crystal	case	theory	remark	result
thermal ALD of TiSi on Si-terminated TiSi(210) (axes b < c < a) from Ti(N(CH3)2)3Cp, then SiH3N(CH3)2	doses: 10 Pa for 2 s then 100 Pa for 10 s, with 5 s purges	a mean-field microkinetic model on RPBE//rev-vdW-DF2 (worse than guessing on published processes)	this model missed its lab check; the model has no sink for the precursor's carbon, so any that stays limits growth; no growth of TiSi; that may be false, as this functional puts deposition too far uphill	net per-cycle Si growth at 100 °C 0.00 atoms/nm²; net per-cycle Ti growth at 100 °C 0.00 atoms/nm²; net per-cycle Si growth at 200 °C 0.00 atoms/nm²; net per-cycle Ti growth at 200 °C 0.00 atoms/nm²; net per-cycle Si growth at 300 °C 0.00 atoms/nm²; net per-cycle Ti growth at 300 °C 0.00 atoms/nm²
Na2Si2O5 (amorphous)	reaction Si-O + HF → Si-F + H-O of one molecule with one Si-O bond, at one 1.61 Å bond picked as typical, with the attacked Si bonded to 4 O, and the leaving O to 2 Si at an angle of 162° to the bond	r2SCAN+rVV10	barely checked against measurements; a learned potential made the glass; other bonds change too; probably about 0.2 eV too low, to judge by coupled cluster on molecules; the search is unsure in glasses with a metal; includes the molecule's move from another atom, where it may react more easily; leaves out any barrier to the bond's final parting; a higher saddle may lie on the way	activation energy relative to the molecule's lowest-energy state next to the bond 0.97 eV
aminated m-HfO2(001) with 3.8 bridging NH2/nm² and 3.8 bridging OH/nm²	F atom (bonded to Mo, and to Hf of the surface; one of 2 alike) of intact adsorbed MoF6, coverage 0.95 per nm²	HSE06 ΔSCF on r2SCAN+rVV10 geometries	its lab check passed, but had no case like this; the surface is metastable, as it has a lower form; at best metastable, as a reacted form is lower	F 1s BE (vs. E_vac of the adsorbate-free surface, one-point calibration to experiment) 689.31 eV
amorphous InGaZnO_x (In/Ga/Zn molar ratio 1/4/1)	nearest metal to an H on metal at interstitial H (charge -1)	DFT-r2SCAN	such values missed their lab check; a learned potential made the glass; some sites include a lasting rearrangement of the glass; most sites probably have a lower form	magnitude of the ⁶⁷Zn quadrupole coupling constant C_Q, averaged over 5 sites where the metal is Zn 24.3 MHz; smallest magnitude of C_Q = e²qQ/h for ⁶⁷Zn among 5 sites where the species is Zn 15.3 MHz; max abs(C_Q) of ⁶⁷Zn over 5 sites where the atom is Zn 30.3 MHz; site-to-site variation in the absolute ⁶⁷Zn quadrupole coupling constant C_Q (1σ, 5 zinc sites) 5.7 MHz; site-averaged magnitude of the ⁷¹Ga NMR quadrupolar coupling C_Q (21 such Ga sites) 19.2 MHz; smallest magnitude of the ⁷¹Ga quadrupole coupling constant C_Q over 21 sites where the metal is Ga 5.6 MHz